Calculated properties

rev-vdW-DF2 on r2SCAN+rVV10 geometries run on HfSiO4 in non-crystalline form, reaction Hf-O + CH3OH → Hf-OCH3 + H-O of one molecule with one Hf-O bond, for one 2.11 Å Hf–O linkage taken as typical, its attacked Hf having 6 bonds to O and its outgoing O having 1 to Si and 2 to Hf, at 92° and 135° to the linkage (remark: the same calculation in r2SCAN+rVV10 missed its lab check on reaction energies; a learned potential made the glass; other bonds change too; the search is unsure in glasses with a metal; the attacked bond doesn't fully break) finished: E(product) − E(empty glass) − E(free molecule) = 1.44 eV
r2SCAN+rVV10 run on otherwise adsorbate-free GaP(110), reaction AsH2* + H* → AsH* + H2(g) (elimination from an adsorbed fragment; the group's H leaves with the other site's H) at two bonded surface atoms (Ga-AsH2 and P-H), simulation cell of area 1.25 nm² (remark: its k-points omit Γ, so the gap may be too wide) finished: slab HOMO energy vs. vacuum before reaction = -5.77 eV, energy of the slab's lowest unoccupied state relative to the vacuum level before reaction = -3.88 eV, energy of the slab's highest occupied state with respect to vacuum after reaction and desorption of any gaseous byproduct = -5.65 eV
rev-vdW-DF2 run on clean MgO(100) surface, ordered monolayer of the alcohol C4H10O (R-OH → RO* + H*, R = butyl, H* on a surface anion), surface density 4.55 molecules per nm², 2 in each cell (remark: this kind of calculation missed its lab check; protons moved, so the layer isn't quite the equation's product) finished: monolayer thickness d between the uppermost atoms of the uncoated substrate and of the molecules, neglecting H = 6.1 angstrom
RPBE//rev-vdW-DF2 run on AlI3* → AlI2* + I*, Al/Ni-terminated NiAl(110), 1.2 iPr-amd nm⁻² precoverage, 1.64 nm² cell, iPr-amd: N,N'-diisopropylacetamidinate (remark: a bond is so stretched that an adsorbate may be little more than its pieces; an adsorbed state may be short-lived; it may split as it lands; no saddle was found on the path; the reactant is unbound in this method, so this means little; the top lies below the separated reactants or products) finished: energy of the highest point on the proposed path relative to the adsorbed reactant = -0.36 eV
PBEsol with spin–orbit coupling + Landauer transport run on Ta at the Σ5(001) twist GB in fcc Ir, on Ir sites, solute coverage 1.35 atoms/nm² (remark: the same calculation in r2SCAN missed its lab check on pure metals' clean boundaries; may not be converged) finished: solute-induced increase in specific grain boundary resistance = 0.068 fΩ m², RA product = 0.680 fΩ m², mean electron reflection probability = 56.7 %, areal Landauer conductance = 0.8333 ×10¹⁵ S/m²
RPBE//rev-vdW-DF2 run on reaction AlH(N(CH3)2)* → Al(N(CH3)2)* + H* on Al-terminated D023-ZrAl3(110) finished: forward activation barrier from the adsorbed reactant = 0.68 eV
harmonic transition-state theory on r2SCAN+rVV10//rev-vdW-DF2 run on OH* → H* + O* step on Si-terminated Mo3Si(110) carrying a preadsorbed silicon density of 17.7 per nm², A = 1.35 nm² (remark: the same calculation in rev-vdW-DF2 missed its lab check on clean surfaces' barriers; the search may have missed a lower arrangement of the layer; the barrier may be too low, as DFT didn't follow the whole path) finished: log10(k1/s⁻¹), forward step, T = 200 °C = 3.8, log10(k1/s⁻¹), forward step, T = 300 °C = 5.3, log10(k1/s⁻¹), forward step, T = 400 °C = 6.4
DD-r2SCAN run on beta-Ga2O3 (C2/m), Rh on Ga's site, on the Ga site with 6 O neighbours at a mean 2.00 Å, net spin 1 μB at charge +1 and 0 μB at charge 0 (remark: the host also self-traps holes; such values missed their lab check) finished: vertical emission energy for recombination of a valence band hole with the defect in charge state 0 = 1.29 eV, Franck-Condon photoionization energy for hole release from charge +1 = 2.89 eV
r²SCAN run on amorphous In-Ga-O with In:Ga = 1:2, O atom (bonded to 2 In and 2 Ga; 3.51 Å from the defect) at an O vacancy (charge +2; the missing O was bonded to 3 In and 1 Ga; nearest metals In at 2.3 Å, In at 2.3 Å, Ga at 2.5 Å, In at 2.9 Å and Ga at 3.6 Å) (remark: such values missed their lab check; a learned potential made the glass; includes a lasting rearrangement of the glass) finished: ¹⁷O quadrupolar coupling constant C_Q = 4.80 MHz, quadrupole asymmetry parameter η = 0.63
ωB97X-D3(BJ) run on the product complex of the gas-phase protolysis Hf(CH3O)3F + HF → Hf(CH3O)2F2 + CH3OH, singlet finished: ΔS with respect to the free reactants at 298 K and 1 bar = -138.0 J/(mol K), net Hirshfeld charge on the first reactant moiety = 0.11 e
PBEsol run on 5-atom Bi cluster on the Al(111) surface, non-reacted adsorption configuration (remark: the same calculation in r2SCAN+rVV10 missed its lab check) finished: heaped or upright minus flat-lying energy difference = 0.53 eV
r²SCAN run on monoclinic ZrO2 (P21/c), Cl on O's site next to Hf on Zr's site, charge +1, on the O site with 3 Zr at 2.05 to 2.16 Å (remark: such values missed their lab check) finished: initial-state O 1s ΔBE referenced to the defect-free host (1 atom, distance to defect center 2.2 Å, algebraic minimum over 2 nonequivalent sites at that distance) = 0.02 eV, initial-state ΔEB(O 1s) w.r.t. perfect crystal (one atom at r = 2.2 Å from defect center, higher-valued of 2 site types at this r) = 0.20 eV, initial-state O 1s ΔBE referenced to the defect-free host (1 atom, distance to defect center 2.3 Å, algebraic minimum over 2 nonequivalent sites at that distance) = 0.11 eV, initial-state ΔEB(O 1s) w.r.t. perfect crystal (one atom at r = 2.3 Å from defect center, higher-valued of 2 site types at this r) = 0.28 eV, initial-state shift in O 1s core-electron binding energy (ΔCEBE) from its perfect-crystal value, for a single atom 2.9 Å from the defect center = 0.30 eV, initial-state shift in O 1s core-electron binding energy (ΔCEBE) from its perfect-crystal value, for a single atom 3.2 Å from the defect center = 0.50 eV